Q: What does r²SCAN-D4//ωB97X-D3(BJ) give for the gas-phase dissociative electron attachment e⁻ + GeH2Me → GeHMe⁻ + H (remark: not checked against measurements)?
A: The thermochemical threshold energy at 0 K is 1.57 eV.

Q: What does B2GP-PLYP-D3(BJ)//ωB97X-D3(BJ) give for the gas-phase dissociative electron attachment e⁻ + Mo(MeCp)(NO) → Mo(MeCp)⁻ + NO (remark: not checked against measurements; a ground state's spin is unsure; spin-contaminated)?
A: The thermochemical threshold energy at 0 K is 2.42 eV.

Task: estimate the B2GP-PLYP-D3(BJ)//ωB97X-D3(BJ) result for the electron-induced heterolytic cleavage CuHF → CuH⁺ + F⁻ in the gas phase (remark: not checked against measurements).
Answer: thermochemical threshold energy at 0 K 9.47 eV

Task: estimate the ωB97M-V//ωB97X-D3(BJ) result for the gas-phase dissociative electron attachment e⁻ + AlH3(NCMe) → AlH2(NCMe) + H⁻ (NCMe: acetonitrile) (remark: not checked against measurements).
Answer: thermochemical threshold energy at 0 K 2.65 eV

Task: estimate the CCSD(T)//ωB97X-D3(BJ) result for the ionizing electron–Ge(NH₂)₂ collision producing Ge(NH₂) + NH₂⁺ + 2e in the gas phase (remark: not checked against measurements).
Answer: thermochemical threshold energy at 0 K 14.73 eV

Q: What does PBE0-D3(BJ)//ωB97X-D3(BJ) give for the gas-phase dissociative ionization e⁻ + InMe2(tBu) → InMe(tBu) + CH3⁺ + 2 e⁻ (remark: not checked against measurements)?
A: The thermochemical threshold energy at 0 K is 12.51 eV.

Q: What does ωB97M-V//ωB97X-D3(BJ) give for the gas-phase dissociative electron attachment e⁻ + AlF(OH) → AlF + OH⁻ (remark: not checked against measurements)?
A: The thermochemical threshold energy at 0 K is 1.38 eV.

Q: What does PBE0-D3(BJ)//ωB97X-D3(BJ) give for the electron-impact fragmentation of Ni(CO)(N₂) gas into the anion Ni(CO)⁻ and the cation N₂⁺ (remark: not checked against measurements)?
A: The thermochemical threshold energy at 0 K is 16.33 eV.

Q: What does r²SCAN-D4//ωB97X-D3(BJ) give for the gas-phase dissociative electron attachment e⁻ + MoOCl(OMe) → MoCl(OMe)⁻ + O (remark: not checked against measurements)?
A: The thermochemical threshold energy at 0 K is 5.42 eV.

Task: estimate the CCSD(T)//ωB97X-D3(BJ) result for dissociative electron capture by BI yielding B⁻ + I in the gas phase (remark: not checked against measurements).
Answer: thermochemical threshold energy at 0 K 3.10 eV

Q: What does r²SCAN-D4//ωB97X-D3(BJ) give for the gas-phase dissociative ionization e⁻ + BCl2(NMe3) → BCl2 + NMe3⁺ + 2 e⁻ (remark: not checked against measurements)?
A: The thermochemical threshold energy at 0 K is 8.88 eV.

Q: What does ωB97M-V//ωB97X-D3(BJ) give for the ionizing electron–C₂F₃I collision producing CFI + CF₂⁺ + 2e in the gas phase (parent molecule: trifluoroiodoethylene)?
A: The thermochemical threshold energy at 0 K is 15.09 eV.

Q: What does ωB97M-V//ωB97X-D3(BJ) give for the gas-phase dissociative ionization e⁻ + (CF3)2C=CH2 → CF3C(CF2)CH2 + F⁺ + 2 e⁻ (parent molecule: hexafluoroisobutene)?
A: The thermochemical threshold energy at 0 K is 22.30 eV.

Task: estimate the PBE0-D3(BJ)//ωB97X-D3(BJ) result for the gas-phase ion-pair formation e⁻ + Si(OMe)3(OAc) → Si(OMe)2(OAc)⁺ + OCH3⁻ + e⁻ (remark: not checked against measurements).
Answer: thermochemical threshold energy at 0 K 8.91 eV

Q: What does r²SCAN-D4//ωB97X-D3(BJ) give for the electron-induced heterolytic cleavage WOS₂ → WOS⁺ + S⁻ in the gas phase (remark: not checked against measurements)?
A: The thermochemical threshold energy at 0 K is 10.99 eV.

Q: What does r²SCAN-D4//ωB97X-D3(BJ) give for the electron-induced heterolytic cleavage HfHF → HfH⁺ + F⁻ in the gas phase (remark: not checked against measurements)?
A: The thermochemical threshold energy at 0 K is 10.40 eV.

Task: estimate the r²SCAN-D4//ωB97X-D3(BJ) result for the gas-phase ion-pair formation e⁻ + In(vinyl)2 → In(vinyl)⁺ + C2H3⁻ + e⁻ (remark: not checked against measurements).
Answer: thermochemical threshold energy at 0 K 8.24 eV

Q: What does ωB97M-V//ωB97X-D3(BJ) give for the gas-phase dissociative electron attachment e⁻ + Ta(NtBu)H3 → Ta(NtBu)H2 + H⁻ (remark: not checked against measurements)?
A: The thermochemical threshold energy at 0 K is 2.65 eV.

Q: What does ωB97M-V//ωB97X-D3(BJ) give for Br-atom loss on electron ionization of gaseous SiF₂ClBr (products: SiF₂Cl⁺ + Br + 2 e⁻) (remark: not checked against measurements)?
A: The thermochemical threshold energy at 0 K is 12.59 eV.

Q: What does ωB97M-V//ωB97X-D3(BJ) give for the gas-phase dissociative electron attachment e⁻ + Mg(EtCp) → Mg + EtCp⁻ (remark: not checked against measurements)?
A: The thermochemical threshold energy at 0 K is -0.06 eV.

Q: What does r²SCAN-D4//ωB97X-D3(BJ) give for the gas-phase ion-pair formation e⁻ + AlCl2(NHtBu) → AlCl(NHtBu)⁺ (rearranged) + Cl⁻ + e⁻ (remark: not checked against measurements)?
A: The thermochemical threshold energy at 0 K is 8.02 eV.

Task: estimate the r²SCAN-D4//ωB97X-D3(BJ) result for the gas-phase ion-pair formation e⁻ + AlH2(NEt2) → AlH2⁻ + NEt2⁺ (rearranged) + e⁻ (remark: not checked against measurements).
Answer: thermochemical threshold energy at 0 K 8.03 eV

Q: What does r²SCAN-D4//ωB97X-D3(BJ) give for the gas-phase dissociative ionization e⁻ + CF3CN → CF3 + CN⁺ + 2 e⁻ (parent molecule: trifluoroacetonitrile)?
A: The thermochemical threshold energy at 0 K is 18.52 eV.

Q: What does PBE0-D3(BJ)//ωB97X-D3(BJ) give for the gas-phase dissociative ionization e⁻ + CClBr2 → CClBr + Br⁺ + 2 e⁻ (remark: not checked against measurements)?
A: The thermochemical threshold energy at 0 K is 14.24 eV.